the aqueous cleavage of the Si-H bond of Si(OSiH3)3-H (a cluster model of silicon's native oxide) by OH⁻ with N(CH3)4⁺, 3 further explicit waters, etchant at 1 mol/L, its parts already together, associative path
functional: r2SCAN-D4/SMD//B3LYP-D4
remark: this method missed its lab check
relative free energy of the product complex (PC) at 25 °C, with the sum of the isolated reactants set to zero: -104.4 kJ/mol

HCl attack on a Ge(OH)3-OSi(OH)3 cluster representing oxidized SiGe with Ge–O bond rupture in aqueous medium, 3 extra explicit H2O, [preassociated etchant] = 1 M, associative mechanism
functional: ωB97M-V/C-PCM//B3LYP-D4
remark: this method missed its lab check
relative free energy of the product complex (PC) at 25 °C, with the sum of the isolated reactants set to zero: 10.7 kJ/mol

aqueous Ga-P scission with H3PO4 as the etching species (GaCl2(H2O)-PH2 cluster for GaP), 3 additional explicit water molecules, 1 M etchant, pathway in which the metal first binds the incoming group
functional: ωB97M-V/C-PCM//B3LYP-D4
remark: this method missed its lab check; includes the metal's uptake of water; the metal may hold too few waters
relative free energy of the product complex (PC) at 25 °C, with the sum of the isolated reactants set to zero: -15.4 kJ/mol

Si–O bond-breaking step in the wet etching of SiO2 (modeled by the Si(OSiH3)(OH)2-OSiH3 cluster) by aqueous HF with HCl, 3 extra explicit H2O, [preassociated etchant] = 1 M, associative mechanism
functional: ωB97M-V/SMD//B3LYP-D4
remark: this method missed its lab check
relative free energy of the product complex (PC) at 25 °C, with the sum of the isolated reactants set to zero: 8.6 kJ/mol

reaction Si(OH)3-SiH3 + OH⁻ (Si-Si cleavage, aqueous, Si cluster model), microsolvated by 3 extra waters, 1 mol/L etchant, associative route
functional: ωB97M-V/SMD//B3LYP-D4
remark: this method missed its lab check
relative free energy of the product complex (PC) at 25 °C, with the sum of the isolated reactants set to zero: -123.1 kJ/mol

F⁻-facilitated Si–Si hydrolysis step in aqueous silicon etching (cluster model Si(SiH3)(OH)2-SiH3), microsolvated by 3 extra waters, 1 mol/L etchant, associative route
functional: DLPNO-CCSD(T)/CBS//B3LYP-D4 plus ωB97M-V/SMD solvation
remark: this method missed its lab check
relative free energy of the product complex (PC) at 25 °C, with the sum of the isolated reactants set to zero: -94.5 kJ/mol

H2PO4⁻-assisted hydrolysis of the Si–O bond in Si(OSiH3)F2-OSiH3 (SiO2 cluster model) in aqueous solution, microsolvated by 3 extra waters, 1 mol/L etchant, associative route
functional: LC-ωPBE-D3(BJ)/SMD//B3LYP-D4
remark: this method missed its lab check
relative free energy of the product complex (PC) at 25 °C, with the sum of the isolated reactants set to zero: 23.1 kJ/mol

the aqueous cleavage of the Si-N bond of Si(NH2)(OH)2-NH2 (a cluster model of silicon nitride) by acid hydrolysis with H3O⁺, 3 further explicit waters, etchant at 1 mol/L, associative path
functional: LC-ωPBE-D3(BJ)/SMD//B3LYP-D4
remark: this method missed its lab check
relative free energy of the product complex (PC) at 25 °C, with the sum of the isolated reactants set to zero: -94.0 kJ/mol

aqueous Ga-Sb scission with HCl as the etching species (GaCl2(H2O)-SbH2 cluster for GaSb), 3 additional explicit water molecules, 1 M preassociated etchant, incoming ligand binds to the metal first
functional: LC-ωPBE-D3(BJ)/SMD//B3LYP-D4
remark: this method missed its lab check; includes the metal's uptake of water; the metal may hold too few waters
relative free energy of the product complex (PC) at 25 °C, with the sum of the isolated reactants set to zero: -26.9 kJ/mol

the aqueous cleavage of the Al-O bond of Al(OH)2(H2O)-OSi(OH)3 (a cluster model of a silicate of Al) by HF, 3 further explicit waters, etchant at 1 mol/L, a path on which the metal first binds the new group
functional: ωB97M-V/C-PCM//B3LYP-D4
remark: this method missed its lab check; includes the metal's uptake of water; the metal may hold too few waters; forms with a further bridge, which can be much lower, were left out
relative free energy of the product complex (PC) at 25 °C, with the sum of the isolated reactants set to zero: -30.8 kJ/mol

the aqueous cleavage of the Si-Si bond of Si(OSiH3)(SiH3)(OH)-SiH3 (a cluster model of silicon with oxygen) by OH⁻, 3 further explicit waters, etchant at 1 mol/L, associative path
functional: LC-ωPBE-D3(BJ)/SMD//B3LYP-D4
remark: this method missed its lab check
relative free energy of the product complex (PC) at 25 °C, with the sum of the isolated reactants set to zero: -111.7 kJ/mol

aqueous cleavage of the B-O bond of B(OH)2-OSi(OH)3 (a cluster model of borosilicate glass) by HF2⁻ with NH4⁺, 3 extra explicit H2O, [preassociated etchant] = 1 M, associative mechanism
functional: r2SCAN-D4/SMD//B3LYP-D4
remark: this method missed its lab check
relative free energy of the product complex (PC) at 25 °C, with the sum of the isolated reactants set to zero: -16.0 kJ/mol

the aqueous cleavage of the Al-O bond of Al(OH)2(H2O)-OSi(OH)3 (a cluster model of a silicate of Al) by NH2OH (by its O), 3 further explicit waters, etchant at 1 mol/L, a path on which the metal first binds the new group
functional: LC-ωPBE-D3(BJ)/SMD//B3LYP-D4
remark: this method missed its lab check; includes the metal's uptake of water; the metal may hold too few waters; forms with a further bridge, which can be much lower, were left out
relative free energy of the product complex (PC) at 25 °C, with the sum of the isolated reactants set to zero: -8.6 kJ/mol

aqueous cleavage of the Ge-Ge bond of Ge(GeH3)(OH)2-GeH3 (a cluster model of germanium) by F⁻ with NH4⁺, 3 extra explicit H2O, [preassociated etchant] = 1 M, associative mechanism
functional: ωB97M-V/C-PCM//B3LYP-D4
remark: this method missed its lab check
relative free energy of the product complex (PC) at 25 °C, with the sum of the isolated reactants set to zero: 29.9 kJ/mol

In–O bond cleavage in InF2(H2O)-OIn(OH)2(H2O) (a cluster model of In2O3) by HF2⁻ in aqueous solution, 3 additional explicit water molecules, 1 M etchant, pathway in which the metal first binds the incoming group
functional: PBE0-D3(BJ)/SMD//B3LYP-D4
remark: this method missed its lab check; includes the metal's uptake of water; the metal may hold too few waters; forms with a further bridge, which can be much lower, were left out
relative free energy of the product complex (PC) at 25 °C, with the sum of the isolated reactants set to zero: -47.4 kJ/mol

Ti-N bond-breaking reaction in wet etching of an oxidized titanium nitride surface (modeled as the cluster Ti(OH)3-NH2) by aqueous HCl, 3 additional explicit water molecules, 1 M preassociated etchant, incoming ligand binds to the metal first
functional: LC-ωPBE-D3(BJ)/SMD//B3LYP-D4
remark: this method missed its lab check; includes the metal's uptake of water; the metal may hold too few waters
relative free energy of the product complex (PC) at 25 °C, with the sum of the isolated reactants set to zero: -44.3 kJ/mol

breaking of the silicon–germanium bond of Si(OSiH3)2(GeH3)-GeH3, a cluster mimicking SiGe covered by its native oxide, by the HF2⁻ ion in water, microsolvated by 3 extra waters, 1 mol/L etchant, associative route
functional: ωB97M-V/SMD//B3LYP-D4
remark: this method missed its lab check
relative free energy of the product complex (PC) at 25 °C, with the sum of the isolated reactants set to zero: -106.0 kJ/mol

aqueous cleavage of the Si-N bond of Si(NH2)3-NHSiH3 (a cluster model of silicon nitride) by H2O2 (keeping its O-O bond), microsolvated by 3 extra waters, 1 mol/L etchant, associative route
functional: r2SCAN-D4/SMD//B3LYP-D4
remark: this method missed its lab check
relative free energy of the product complex (PC) at 25 °C, with the sum of the isolated reactants set to zero: -49.8 kJ/mol

H2O2-mediated Ge–O bond scission in the GeO2 model cluster GeCl(OH)2-OGeH3 in water without cleavage of the etchant's O–O bond, microsolvated by 3 extra waters, 1 mol/L etchant, associative route
functional: ωB97M-V/C-PCM//B3LYP-D4
remark: this method missed its lab check
relative free energy of the product complex (PC) at 25 °C, with the sum of the isolated reactants set to zero: 42.1 kJ/mol

aqueous cleavage of the Si-C bond of Si(OH)3-C≡CH (a cluster model of a low-k film, as made or after a plasma) by HF2⁻, microsolvated by 3 extra waters, 1 mol/L etchant, associative route
functional: LC-ωPBE-D3(BJ)/SMD//B3LYP-D4
remark: this method missed its lab check
relative free energy of the product complex (PC) at 25 °C, with the sum of the isolated reactants set to zero: -54.3 kJ/mol

aqueous cleavage of the Si-Sb bond of SiH2(OH)-SbH2 (a cluster model of antimony-doped silicon) by F⁻, microsolvated by 3 extra waters, 1 mol/L etchant, associative route
functional: r2SCAN-D4/SMD//B3LYP-D4
remark: this method missed its lab check
relative free energy of the product complex (PC) at 25 °C, with the sum of the isolated reactants set to zero: -38.0 kJ/mol

Si–Ge bond cleavage in SiH2(OH)-Ge(SiH3)3 (a cluster model of SiGe) by F⁻ in aqueous solution, microsolvated by 3 extra waters, 1 mol/L etchant, associative route
functional: r2SCAN-D4/SMD//B3LYP-D4
remark: this method missed its lab check
relative free energy of the product complex (PC) at 25 °C, with the sum of the isolated reactants set to zero: -36.5 kJ/mol

aq. H2O2 oxidation of Ge(SiH3)(OH)2-SiH3 (Ge-Si bond, SiGe cluster model), with 3 extra water molecules treated explicitly, 1 mol L⁻¹ etchant, oxidation via a multistep mechanism
functional: PBE0-D3(BJ)/SMD//B3LYP-D4
remark: this method missed its lab check
relative free energy of the product complex (PC) at 25 °C, with the sum of the isolated reactants set to zero: -425.3 kJ/mol

Si(SiH3)(SnH3)(OH)-SiH3/F⁻ etch reaction (SiGeSn cluster model, Si-Si bond breaking, aqueous), microsolvated by 3 extra waters, 1 mol/L etchant, associative route
functional: PBE0-D3(BJ)/SMD//B3LYP-D4
remark: this method missed its lab check
relative free energy of the product complex (PC) at 25 °C, with the sum of the isolated reactants set to zero: -31.7 kJ/mol

aqueous-phase water attack on the H-rich nitride or polysilazane model cluster SiH2(NH2)-NHSiH3 with rupture of the Si–N bond, 3 additional explicit water molecules, pure water, associative mechanism
functional: ωB97M-V/C-PCM//B3LYP-D4
remark: this method missed its lab check
relative free energy of the product complex (PC) at 25 °C, with the sum of the isolated reactants set to zero: -30.0 kJ/mol

silicon nitride wet-etch step in which aqueous F⁻ with NH4⁺ breaks the Si-N bond of the model cluster Si(NHSiH3)2F-NHSiH3, 3 extra explicit H2O, [preassociated etchant] = 1 M, associative mechanism
functional: r2SCAN-D4/SMD//B3LYP-D4
remark: this method missed its lab check
relative free energy of the product complex (PC) at 25 °C, with the sum of the isolated reactants set to zero: -28.9 kJ/mol

aqueous cleavage of the Si-O bond of Si(OH)2-O in the ring Si(OH)2O(SiH2O)4 (a cluster model of SiO2) by HF2⁻, microsolvated by 3 extra waters, 1 mol/L etchant, associative route
functional: ωB97M-V/SMD//B3LYP-D4
remark: this method missed its lab check
relative free energy of the product complex (PC) at 25 °C, with the sum of the isolated reactants set to zero: 9.5 kJ/mol

Si–N bond-breaking reaction between H2PO4⁻ and a cluster mimicking silicon nitride (Si(NH2)2F-NHSiH3) under aqueous conditions, microsolvated by 3 extra waters, 1 mol/L etchant, associative route
functional: PBE0-D3(BJ)/SMD//B3LYP-D4
remark: this method missed its lab check; a structure keeps a stray imaginary mode
relative free energy of the product complex (PC) at 25 °C, with the sum of the isolated reactants set to zero: -50.4 kJ/mol

aqueous Si-C scission with HF as the etching species (Si(NH2)3-CH2SiH3 cluster for SiCN), microsolvated by 3 extra waters, 1 mol/L etchant, associative route
functional: PBE0-D3(BJ)/SMD//B3LYP-D4
remark: this method missed its lab check
relative free energy of the product complex (PC) at 25 °C, with the sum of the isolated reactants set to zero: -122.9 kJ/mol

the aqueous cleavage of the Si-N bond of Si(NH2)(OH)2-N(SiH3)2 (a cluster model of silicon nitride) by HF with H3O⁺, 3 further explicit waters, etchant at 1 mol/L, its parts already together, associative path
functional: r2SCAN-D4/SMD//B3LYP-D4
remark: this method missed its lab check
relative free energy of the product complex (PC) at 25 °C, with the sum of the isolated reactants set to zero: -81.1 kJ/mol

breaking of the silicon-silicon bond in Si(SiH3)2(OH)-SiH3 (a molecular model of silicon) by liquid water, 4 additional explicit water molecules, pure water, associative mechanism
functional: ωB97M-V/C-PCM//B3LYP-D4
remark: this method missed its lab check
relative free energy of the product complex (PC) at 25 °C, with the sum of the isolated reactants set to zero: -71.7 kJ/mol

reaction SiH2(OH)-SiH3 + HF2⁻ (Si-Si cleavage, aqueous, Si cluster model), microsolvated by 3 extra waters, 1 mol/L etchant, associative route
functional: r2SCAN-D4/SMD//B3LYP-D4
remark: this method missed its lab check
relative free energy of the product complex (PC) at 25 °C, with the sum of the isolated reactants set to zero: -100.3 kJ/mol